Compound & Space group & Functional & Remark & Formation energy [eV per atom] \\
\hline
Tm₃Co₆Hg₂ intermetallic & Im3̄m & PBE & - & -0.06 \\
Ir4GeSi3 & R3 & PBE & - & -0.46 \\
AuAlO2 & R-3m & revPBE & doubtful: it includes the strain energy of another functional's geometry & -1.48 \\
lead cadmium telluride PbCdTe₂ & R3̄m & PET-MAD-S 1.6 (machine-learned potential) & - & -0.47 \\
lead mercury telluride PbHgTe₂ & P3m1 & PET-MAD-S 1.6 (machine-learned potential) & doubtful: it includes the strain energy of another functional's geometry & -0.24 \\
CoAg intermetallic & P6̄m2 & PBEsol & - & 0.47 \\
zirconium titanium niobium nitride ZrTi₂Nb₂N₅ & R3m & r2SCAN & - & -1.63 \\
calcium magnesium titanium oxide CaMgTi₂O₆ & I4̄2m & PBEsol & - & -3.06 \\